Calculated properties

Crystal, Space group, System, Theory, Result
Ba2LaNbO6, C2/m, "As substituting for O (5-fold site), 1 in 24", RS-DDH, computed highest occupied to lowest unoccupied eigenvalue gap 1.894 eV; net magnetic moment of the simulation cell (spin only) 1 μB; max. atomic spin moment ms 0.464 μB
tetragonal ordered V3W0.5Mo0.5, P4/mmm, "neutral vacancy on the vanadium sublattice (site 2 of 3), 32 atoms per supercell, pure elements as reference", DFT-PBEsol, energy of formation 3.07 eV
Ba2LuWO6, Fm-3m, "Y substituting for Lu, 1 in 4", DFT-r2SCAN, D(E) averaged from about 0.4 eV below to about 0.4 eV above EF 0.317 states/eV per atom
monoclinic Zn3GeTe2F6, C2, "neutral interstitial oxygen atom, simulation box of 36 atoms", HSEsol, computed width of the largest electronic gap close to EF 2.670 eV; computed highest occupied to lowest unoccupied eigenvalue gap 2.670 eV
ferroelectric LiNbO3, R3c, "Si substituting for Li, 25% Si", DFT-r2SCAN, a-axis length 5.120 Å; c 13.94 Å; average distance from the dopant site to its 6 nearest neighbors 1.804 Å; ΔV_atom/V_atom -0.268 %
rhombohedral Al3Ga2N3P2, R3m, -, optB86b-vdW, D(E) averaged from about 0.4 eV below to about 0.4 eV above EF 0.080 states/eV per atom
AlB2-type ZrB2, -, "zirconium-site rhodium, 1 of 8 replaced", DFT-HSE06, ΔE_sub 4.50 eV
rhombohedral Bi6TaO12, R-3, "neutral bismuth interstitial, simulation box of 38 atoms", vdW-DF3-opt2, D(E) averaged from about 0.4 eV below to about 0.4 eV above EF 0.119 states/eV per atom
hexagonal Ga3Zn6Sr2, P-62m, -, DFT-PBEsol, average volume per atom 19.6 Å³ per atom
orthorhombic PtSrH4, Immm, -, PET-OMat-S+D3(BJ) (machine-learned potential), B0 48 GPa
monoclinic V3Te2Se4, Cm, -, rMS-RPBEl, D(E) averaged from about 0.4 eV below to about 0.4 eV above EF 0.551 states/eV per atom
triclinic AuAsS4, P-1, -, DD-PBE0, computed width of the largest electronic gap close to EF 2.145 eV; computed highest occupied to lowest unoccupied eigenvalue gap 2.145 eV